| Formula | Space group | Theory | Remark | Enthalpy of formation [eV/atom] |
|---|---|---|---|---|
| tetragonal V5Ta3 | #123 | PET-OMAD-S (machine-learned potential) | - | 0.01 |
| orthorhombic Ag2HgGeSe4 | #31 | r2SCAN meta-GGA | - | -0.25 |
| monoclinic HfMoSe4 | #8 | PET-OMat-S (machine-learned potential) | doubtful: it includes the strain energy of another functional's geometry | -0.81 |
| tetragonal Fe4Co3 | #139 | DFT (PBEsol) | - | -0.02 |
| Pt4Cd3Al | I4/mmm | r²SCAN+SOC | - | -0.50 |
| Ge2Sn3ZnO6 | P4mm | DFT-LDA | doubtful: it includes the strain energy of another functional's geometry | -1.27 |
| CaV2O4 | Pnma | DFT (PBEsol) | - | -2.59 |
| TaW2C2 | R-3m | DFT (PBEsol) | - | -0.27 |